Calculated properties

Crystal & Space group & Case & Method & Remark & Result \\
\hline
the aqueous oxidation of the Ge-H bond of Ge(SiH3)2(OH)-H (a cluster model of SiGe) by H2O2 & - & 3 further explicit waters, etchant at 1 mol/L, an alternative to the lowest path found, one-step oxidation & PBE0-D3(BJ)/SMD//B3LYP-D4 & this method missed its lab check; ωB97M-V's barriers for Ge and SiGe are far above those from measured etch rates & Gibbs energy barrier at 25 °C (largest rise from the reactants or any minimum reached first) 119.6 kJ/mol \\
zinc blende AsGa & F-43m & defect pair of an As vacancy and Si incorporated on the As sublattice, charge 0, C1 symmetry, local vibrational mode: the 2nd highest of 3 & r2SCAN meta-GGA & - & harmonic wavenumber 402 cm-1; harmonic wavenumber (64-site cell, one k-point) 397 cm-1; harmonic wavenumber (³⁰Si in place of ²⁸Si at the defect's Si) 391 cm-1 \\
amorphous InGaZnO$_{4}$ with a surface OH density of 6.9 nm⁻² & - & band of the O-H stretch of hydrogen-bonded OH bonded to Ga and In (the higher in wavenumber of 2 such; one mode per cell) at the reacting site before the step O-H* + O-WF5* → (O)2WF4* + HF (earlier: WF6 binds at O-H and loses F as HF), computational cell 1.2 nm² in area & DFT (PBEsol) & one small patch, and a learned potential made the glass & mean length of the stretching bonds 0.985 Å \\
MgO$_{2}$Zn & Pmc2$_{1}$ & Pb incorporated on the Mg sublattice, ordered alloy & G0W0 from r²SCAN + r²SCAN relaxation energies & spin-orbit coupling matters here, and is left out; an unsure finite-size correction; the host's gap may be too narrow; not converged with the cell's size; not checked against measurements & transition level above valence band (+2/+1) 1.75 eV \\
the reaction MoCp2Cl2* + BH2* → MoCp2Cl* + BH2Cl* on Mo(110) & - & - & harmonic transition-state theory on rev-vdW-DF2 & this method missed its lab check on barriers; further bonds break past the saddle & log10 of the forward rate constant in s⁻¹ (200 °C, per site at unit coverages) 1.7; log10 of the forward rate constant in s⁻¹ (300 °C, per site at unit coverages) 3.6; log10 of the forward rate constant in s⁻¹ (400 °C, per site at unit coverages) 4.9 \\
interstitial H in amorphous In-Ga-O with an In/Ga atomic ratio of 3/1 & - & simulation cell of 180 atoms, sample ID 4, Fermi level at the conduction band bottom, energies vs. ½H$_{2}$ & HISS & a learned potential made the glass; not checked against measurements; corrected for the glass's own relaxation & formation energy at the most stable site (charge +1) -0.96 eV \\
polar orthorhombic (Pca21) HfO2 with Ca on 3.12% of the cation sites and Nb on 6.25% of the cation sites & - & stress-free, one quasi-random Hf29Nb2CaO64 cell, uniform polarization reversal with the polar and spacer layers swapping roles & r2SCAN meta-GGA & the same calculation in r2SCAN+rVV10 missed its lab check; another path to the same state is lower; real films switch at far lower fields & intrinsic coercive field from the path's steepest slope (forward) 14.4 MV/cm; intrinsic coercive field from the path's steepest slope (backward) 17.3 MV/cm \\
gaseous RuCl2 & - & name: ruthenium dichloride & binary-encounter-Bethe (BEB) theory on G0W0 levels//ωB97X-D3(BJ) & not checked against measurements & total electron-impact ionization cross section at 12 eV 0.334 Å²; total electron-impact ionization cross section at 15 eV 2.22 Å²; total electron-impact ionization cross section at 20 eV 5.30 Å²; total electron-impact ionization cross section at 30 eV 9.10 Å²; total electron-impact ionization cross section at 50 eV 11.9 Å²; total electron-impact ionization cross section at 70 eV 12.4 Å² \\
alpha-Al$_{2}$O$_{3}$ & R-3c & Pb incorporated on the Al sublattice, charge 0, spin 1/2, about C3 symmetry, nucleus: O with 3 Al at 1.84 to 1.96 Å and 1 Pb at 2.33 Å, 2.33 Å from the atom with the most spin, mean of 3 alike & DD-PBE0 on HSE06 geometries & - & isotropic ¹⁷O hyperfine coupling a -24.6 MHz; axial ¹⁷O hyperfine coupling b (A∥ = a + 2b) -7.62 MHz; quadrupole coupling eQVzz/h of ¹⁷O 2.23 MHz; net spin on the atom (in its Voronoi cell) 0.043 electrons \\
dissociation of adsorbed CH$_{3}$CHCH into CH$_{3}$CCH* and H* on Al-terminated NiAl(100) & - & - & rev-vdW-DF2 & not checked against measurements & reaction energy (each species adsorbed separately) -0.33 eV \\
amorphous In-Ga-O with In:Ga = 1:1 & - & O atom (of a hydroxyl; neighbours Ga at 2.06 Å (which has 5 O), In at 2.24 Å (4 O), In at 2.30 Å (5 O); H at 0.977 Å; 0.98 Å from the defect) at interstitial H (charge -1; as a hydroxyl; nearest metals Ga at 2.6 Å, In at 2.7 Å, In at 2.9 Å, In at 2.9 Å and Ga at 2.9 Å) & LAK ΔSCF on r²SCAN geometries & a learned potential made the glass; metals trap two of the electrons, and in HSE06 such forms are almost never as stable as charge +1; without the cell's charged background, about 0.2 eV higher per unit of positive charge & core-level O 1s binding-energy shift (relative to its element's mean in the defect-free film) 1.32 eV \\
the aqueous cleavage of the V-O bond of VO(OH)2-OVO(OH)2 (a cluster model of V2O5) by H3PO4 & - & 3 further explicit waters, etchant at 1 mol/L, a path on which the metal first binds the new group & ωB97M-V/C-PCM//B3LYP-D4 & this method missed its lab check; includes the metal's uptake of water; the metal may hold too few waters; forms with a further bridge, which can be much lower, were left out & Gibbs energy of the second intermediate relative to the separated reactants (with the bond whole and a new group other than water on the metal, 25 °C) 39.4 kJ/mol \\
CoSi$_{2}$ & Fm-3m & cleavage along a (111) plane doped with Cr at Co sites, CaF2-type structure, Cr areal density 2.05 nm⁻² or 1 per 4 in-plane primitive cells, neutral supercell, cut between layers spaced 1.53 Å, Si outermost on both faces & r²SCAN+rVV10 on r²SCAN geometries & not checked against measurements & change in the relaxed work of separation per Cr atom (its segregation energy from the crystal to the new surface, negative if it embrittles) -0.76 eV; relative change in the relaxed work of separation (from the pure crystal's) -6.5 %; relaxed work of separation (both faces together) 3.59 J/m² \\
SiH$_{3}$SiH$_{2}$SiH$_{2}$ adsorbed on the N(CH$_{3}$)$_{2}$-precovered Si-terminated NbSi$_{2}$(10-12) surface (3.9 N(CH$_{3}$)$_{2}$/nm²) & - & slab area 1.53 × 10⁻¹⁴ cm² per cell & RPBE//rev-vdW-DF2 & the same calculation in rev-vdW-DF2 missed its lab check on clean surfaces; the layer rearranges into a higher form than its reference, and a lower one may exist; an adsorbate has partly split; an adsorbed state may be short-lived & formation energy (against SiH4(g) and H2(g)) 1.45 eV; change in adsorption energy from the clean surface (positive if weaker) 1.88 eV \\
2H-MoS2 (P63/mmc) with N on 1.56% of the S sites (5.8×10²⁰ cm⁻³) & - & bulk layered crystal, periodic array of neutral dopants, at the undoped r2SCAN+rVV10 lattice, no spin-orbit coupling & LAK on r²SCAN+rVV10 geometries & the same calculation in HSE06 missed its lab check & calculated change in the band gap on doping (between the host-like band edges) -0.090 eV \\
amorphous Si$_{3}$N$_{4}$ at surface coverages of 4.3 nm⁻² for NH$_{2}$ and 4.3 nm⁻² for NH & - & band of the symmetric N-H stretch of weakly hydrogen-bonded NH2 bonded to Si (one mode per cell) at the reacting site before the step N-H* + HfCl4 → N-HfCl3* + HCl, computational cell 1.2 nm² in area & rev-vdW-DF2 & not checked against measurements; one small patch, and a learned potential made the glass & infrared intensity (per cell, field normal to the surface) 3.0 km/mol \\